With DFT-LDA, we obtain for InNi3 in Pm-3m (shear strain of +4.5% between the [001] and [110] directions) a magnetic moment of 0.0 μB per atom.
Calculations on AlCu5Co2 in R-3m (+1.5% [0001] uniaxial strain, lateral dimensions fixed) with r2SCAN meta-GGA yield a magnetic moment of 0.5 μB per atom.
With rSCAN, we obtain for FeCoAs in F-43m a magnetic moment of 1.1 μB per atom.
Calculations on Cr5RbS8 in C2/m (+0.5% isotropic strain within the (001) plane) with DFT (PBEsol) yield a magnetic moment of 1.1 μB per atom.